At the r2SCAN+rVV10 level, Tl2SiS3 [P-1] shows a distance to the next valence band of 0.01 eV. At the r2SCAN level, brenkite (Ca2(CO3)F2) shows an elastic constant (C11) of 138 GPa, an elastic constant (C12) of 74.6 GPa, an elastic constant (C13) of 51.0 GPa, an elastic constant (C22) of 161 GPa, an elastic constant (C23) of 73.2 GPa and an elastic constant (C33) of 84.1 GPa. At the r2SCAN level, BaMnPoO6 [P312] shows a mean Bader basin volume (Ba) of 26.0 Å³, a mean Bader basin volume (Mn) of 6.7 Å³, a mean Bader basin volume (Po) of 12.3 Å³ and a mean Bader basin volume (O) of 15.6 Å³. At the r2SCAN level, ordered Ti2In0.5Ga0.5N [P-6m2, No. 187] shows a computed band gap of 0.0 eV.